Computed values

r²SCAN run on MoNi (space group P4/mmm) (remark: without LO-TO splitting) finished: top optical phonon = 240 cm⁻¹
r²SCAN run on Li3Ga (space group #225) (remark: without LO-TO splitting) finished: top optical phonon = 387 cm⁻¹
PET-MAD-S 1.6 (machine-learned potential) run on AgAlSeTe (space group #24) (remark: without LO-TO splitting) finished: top optical phonon = 336 cm⁻¹
GGA-PBEsol run on Ni5Ag (space group P4/mmm) (remark: without LO-TO splitting) finished: top optical phonon = 288 cm⁻¹
HSE run on Sc2TiN3 (space group I4/mmm) (remark: without LO-TO splitting) finished: top optical phonon = 635 cm⁻¹
MACE-MPA-0 (machine-learned potential) run on Ca2RhAl3 (space group #166) (remark: without LO-TO splitting) finished: top optical phonon = 283 cm⁻¹
HISS run on TiRh5 (space group #65) (remark: without LO-TO splitting) finished: top optical phonon = 277 cm⁻¹
GGA-PBEsol run on CsRbCaH4 (space group #107) (remark: without LO-TO splitting) finished: top optical phonon = 1119 cm⁻¹